Formula & Space group & System & Method & Net moment [μB per atom] \\
\hline
PdPtFe$_{2}$ & P4/mmm, No. 123 & (001) in-plane biaxial strain of +1.6% & BLYP+SOC & 1.64 \\
Mn$_{2}$CaNAs & Cmcm, No. 63 & - & optB88-vdW & 0.00 \\
Ti3Rh2Ag & P4/mmm & - & r²SCAN+rVV10 & 0.33 \\
AuFe$_{4}$Sc & F$\bar{4}$3m, No. 216 & - & HISS & 1.74 \\
NiVZrHf & P4mm, No. 99 & - & LDA & 0.00 \\
Ni$_{10}$PdMn & C2/m, No. 12 & - & r²SCAN+rVV10 & 0.95 \\
CoYSi & P4/nmm, No. 129 & - & r²SCAN+rVV10 & 0.09 \\
Bi$_{2}$Mn$_{2}$BaO & P4/mmm, No. 123 & - & PBEsol & 0.00 \\
Zr2Hf2CoIrSi4 & C222 & on the lattice of Zr2Ta2CoIrSi4 & HSE06 & 0.18 \\
Al$_{2}$PbMn & I4/mmm, No. 139 & - & LAK & 0.94 \\
VTiS$_{2}$Te$_{2}$ & P$\bar{6}$m2, No. 187 & - & r²SCAN+rVV10+SOC & 0.20 \\
Mn2AuC & C2/m & - & HSE12 & 1.75 \\